DFT results

When aqueous [Cd(C3H4N2)(H2O)5]²⁺ (octahedral, singlet, ligand bound by 1 ring N, protonated at ring N; ligand, in any protonation state: imidazole) is calculated with ωB97M-V/SMD//B3LYP-D4 with no outer waters, the ligand ring N–Cd Wiberg bond order is 0.20, the Cd–Ow Wiberg bond index (min) is 0.09 and the maximum Cd–OH₂ Wiberg bond index is 0.11.